First-principles data

| compound | case | functional | Wiberg bond index of the Si–N bond to the leaving group | IAO charge on the central Si atom [e] | IAO partial charge of the leaving nitrogen atom [e] |
|---|---|---|---|---|---|
| intermediate in the aqueous cleavage of the Si-N bond of Si(NHSiH3)2(OH)-NHSiH3 (a cluster model of silicon nitride) by NH3 | 3 further explicit waters, etchant at 1 mol/L, associative path; at this point: adduct | ωB97M-V/SMD//B3LYP-D4 | 0.36 | 1.71 | -0.93 |